DFT results

With r2SCAN+rVV10, we obtain for hydroxylated monoclinic ZrO2(-111), with 4.5 bridging OH per nm², after replacing 1.5 OH per nm² by Br (surface unit cell of 1.33 nm²) (remark: from a provisional projection) a mean Br-Zr ICOHP (added Br bonded to 1 Zr) of -2.80 eV and a mean Br-Zr bond order ICOBI (added Br bonded to 1 Zr) of 0.50.